Calculated properties

| Compound | Space group | Case | Theory | Remark | Result |
|---|---|---|---|---|---|
| BaSrAgBi | F-43m | at 4 GPa | rSCAN | doubtful: the gap is so narrow that the bands may be crossed or inverted | calculated lowest direct bandgap 0.633 eV |
| rhombohedral ordered In₀.₂Al₀.₈P | R3m | - | rev-vdW-DF2 | - | volume 21.8 Å³/atom |